First-principles data

| compound | symmetry | system | functional | remark | result |
|---|---|---|---|---|---|
| orthorhombic MgZn2 | Cmcm | - | DFT-PBEsol | - | mean distance from Mg to its 12 nearest neighbours 2.941 Å |
| trigonal In2GaP2Sb(11-20) slab | P3m1 | 4.3 Å film | WC | - | ionization potential 5.29 eV |
| hexagonal HfZr | P-6m2 | - | SevenNet-0 (machine-learned potential) | - | formation energy 0.00 eV/atom |
| VNbC2 | R-3m | (10-10) surface, 3.5 Å film | BLYP | doubtful: it includes the strain energy of another functional's geometry | surface energy 2.05 J/m2 |
| orthorhombic ZrTaMo2Si8 | C222 | - | DFT-PBEsol | - | density 6.677 g/cm³; mean distance to the nearest neighbour 2.530 Å; lattice constant a 8.382 Å; lattice constant b 8.620 Å; lattice constant c 4.742 Å; mean distance from Mo to its 14 nearest neighbours 2.847 Å |
| Lu2AlGaB8 | Amm2 | - | DFT-PBEsol | - | volume 9.8 Å³/atom |
| hexagonal close-packed Pt | - | substitutional Pd impurity (Pd_{Pt}), 1 in 36 | DFT-r2SCAN | - | substitution energy -0.07 eV |
| monoclinic GeSiO4 | Cc | - | DFT-PBE | - | shortest distance between two atoms 1.625 Å |
| LiS | P63/mmc | - | DFT-r2SCAN | - | lattice constant a 3.960 Å; lattice constant c 9.582 Å; density 1.991 g/cm³; mean distance to the nearest neighbour 2.361 Å; mean distance from S to its nearest neighbour 2.138 Å |
| trigonal InAlN2(11-20) slab | P3m1 | 6.6 Å film | HSE06@PBE | - | electron affinity 4.03 eV |
| rhombohedral VGe2Sb | R3m | - | DFT (LDA) | - | volume 19.1 Å³/atom |
| hexagonal NbWS4 | P-6m2 | Se at the S position (Se_{S}) (next to 3 Nb), 1 in 16 | PBE+D3(BJ) | - | substitution energy 0.57 eV |